Computed values

GGA-PBEsol run on GaN2Y [Cm], on the lattice of InGaN2 finished: mean nearest-neighbour distance = 1.994 Å, mean Y-site bond distance (CN = 4) = 2.174 Å